crystal; case; theory; remark; result
tetragonal (P42/nmc) HfO2 with Si on 9.38% of the cation sites; stress-free, one quasi-random Hf29Si3O64 cell; r2SCAN+rVV10; the tetragonal cell is distorted, and is tetragonal only on average; "mean Bader charge of Si 3.31 e; mean Bader charge of Hf 2.74 e; mean Bader charge of O -1.40 e"
Pca2₁ ZrO2 with 6.25% Si on the cation sites; -1% biaxial strain relative to the polar phase's (001) plane, lowest-energy orientation for this phase, one Zr30Si2O64 SQS cell; r2SCAN+rVV10; -; "mean Bader charge of Si 3.31 e; mean Bader charge of Zr 2.69 e; mean Bader charge of O -1.36 e"
tetragonal HfO2:Si (P42/nmc, Si at 6.25% of cations); +2% biaxial strain relative to the polar phase's (111) plane, lowest-energy orientation for this phase, one Hf30Si2O64 SQS cell; r2SCAN+rVV10; the tetragonal cell is distorted, and is tetragonal only on average; "mean Bader charge of Si 3.31 e; mean Bader charge of Hf 2.73 e; mean Bader charge of O -1.39 e"
tetragonal (P42/nmc) Hf0.5Zr0.5O2 with Si on 6.25% of the cation sites; clamped to the polar phase's (111) plane at 0% biaxial strain, in its own lowest orientation, one quasi-random Hf15Zr15Si2O64 cell; r2SCAN+rVV10; the tetragonal cell is distorted, and is tetragonal only on average; "mean Bader charge of Si 3.31 e; mean Bader charge of Hf 2.73 e; mean Bader charge of Zr 2.70 e; mean Bader charge of O -1.38 e"